K2NaLiPbO4 [Cm] / SevenNet-l3i5 (machine-learned potential) / enthalpy of formation: -1.30 eV atom⁻¹
Ti4Ni3PtGe4 [P-43m] / PBEsol / bulk elastic modulus: 162 GPa
TiCu2 [P63/mmc] / r2SCAN / volume: 13.4 Å³ per atom
Nb2GaC MAX phase [P63/mmc], N substituting for C, 1 in 8 / r²SCAN+D3(BJ) / energy of substitution: -0.76 eV
(100)-oriented β-strontium hafnium sulfide surface, 10.6 Å film / HISS+SOC / electron affinity: 4.12 eV
Sn2PSe2 [C2/m] / rev-vdW-DF2 / unit-cell parameter a: 6.776 Å / lattice parameter b: 3.912 Å / c-axis lattice parameter: 9.531 Å / ρ: 5.769 g/cm³ / mean nearest-neighbor separation: 2.755 Å / mean bond length at the P site for 6-fold coordination: 2.783 Å
Ba3Sb2P [P-62m], Sn replacing Sb (SnSb), 12.5% Sn / mBEEF / total magnetic moment per cell: 1.002 μB / maximum site-projected spin moment: 0.237 μB
In2Al2P3As [Cm], neutral Al vacancy (next to 1 As and 3 P), 32-atom cell, from the pure elements / HSE06 (remark: doubtful: it includes the strain energy of another functional's geometry) / formation energy: 3.98 eV
Rh2ZnSn4 [R-3m], Ag substituting for Zn, 1 in 4 / HSE06 / energy of substitution: 0.16 eV
Y6FeSb2 [P-62m], Pb replacing Sb (PbSb), 1 in 6 / MS-B86bl / electronic DOS in a window of about ±0.4 eV centered on the Fermi energy: 0.939 states/eV per atom / spin polarization P close to the Fermi level: 10.60 % / total magnetic moment per cell: 0.393 μB / maximum site-projected spin moment: 2.067 μB
(010)-oriented SrLaCuTe3 surface [P21/m], 4.4 Å film / HSE06 / electron affinity: 2.85 eV
fergusonite lutetium niobate, Ca replacing Lu (CaLu), 1 in 4 / r²SCAN+D3(BJ) / total magnetic moment per cell: 0.971 μB / maximum site-projected spin moment: 0.074 μB
indium monotelluride [I4/mcm], Y replacing In (YIn) (4-fold site), 1 in 16 / r2SCAN / energy of substitution: -2.29 eV
MgHf2C [R-3m], (11-20) surface, 4.9 Å film / r2SCAN / workfunction: 3.36 eV
La2Au6Al [P-3m1] / PBEsol / calculated energy band gap: 0.00 eV
InSb5Te9 [P31m] / r²SCAN+D3(BJ) / volume: 32.9 Å³ per atom